First-principles data

[HSE06+D3] HgICl [Pmm2, No. 25]: volume = 33.2 Å^3/atom
[r²SCAN+D4] GaNbF6 [R-3, No. 148]: net magnetization = 0.00 μ_B/atom
[r2SCAN meta-GGA] AgBiSCl2 [Cmcm, No. 63]: electron band mass = 0.39 mₑ
[r2SCAN meta-GGA] Ca3P2 [C2/m]: volume = 27.2 Å^3/atom
[r2SCAN meta-GGA] CsGa2AsS2 [P-4m2, No. 115]: mass density = 4.50 g/cm3, signed distance to the hull of all other phases (positive above) = 84 meV atom⁻¹, cohesive energy of the solid = 3.42 eV/atom
[DFT-LDA] Zr2PCl2 [R-3m]: net magnetization = 0.00 μ_B/atom
[DFT (PBE)] Li3NiCu2Al3 [P-62m, No. 189]: volume = 13.7 Å^3/atom
[HSE06 hybrid DFT] Sn(TeO3)2 [P2_1, No. 4]: calculated electronic band gap = 4.75 eV
[r2SCAN meta-GGA] Ca3N [R-3, No. 148]: mass density = 2.02 g/cm3, signed distance to the hull of all other phases (positive above) = 20 meV atom⁻¹, cohesive energy of the solid = 3.41 eV/atom, DOS at E_F = 0.33 per eV per atom
[r²SCAN+D4] Ti(N3)Cl3 [P-1]: calculated electronic band gap = 2.60 eV
[r2SCAN meta-GGA] lithium niobate-type MgTiO3: clamped-ion dielectric permittivity ε(∞) = 4.69, lowest optical phonon frequency at Γ = 250 1/cm, top of the phonon spectrum at Γ with the LO–TO correction applied = 834 1/cm, average frequency of the IR-active modes = 306 1/cm
[r²SCAN+rVV10] LaNi2Al3 [P6/mmm]: net magnetization = 0.00 μ_B/atom